DFT results

Within r²SCAN, a F-for-N substitution complexed with an As-for-N substitution in GaN (charge +2) (remark: such values missed their lab check, which had only other elements) is found to have an initial-state Ga 2p BE shift vs. pristine bulk (one atom, 1.6 Å from defect center) of 1.68 eV, an initial-state Ga 2p BE shift vs. pristine bulk (one atom, 2.4 Å from defect center) of 0.96 eV, an initial-state Ga 2p BE shift vs. pristine bulk (one atom, 2.6 Å from defect center) of 1.54 eV, an initial-state Ga 2p BE shift vs. pristine bulk (one atom, 2.7 Å from defect center) of 1.56 eV, an average change in gallium 2p binding energy from its perfect-crystal value for 2 atoms 3.5 Å from the defect center (initial-state approximation) of 0.72 eV and an initial-state Ga 2p BE shift vs. pristine bulk (one atom, 3.6 Å from defect center) of 1.45 eV.
B on As's site in zinc-blende GaAs in F-43m (charge -2) was studied in r²SCAN (remark: such values missed their lab check, which had only other elements; one k-point can split like atoms by about 0.3 eV), where its average change in gallium 2p binding energy from its perfect-crystal value for 4 atoms 2.1 Å from the defect center (initial-state approximation) equals -1.02 eV.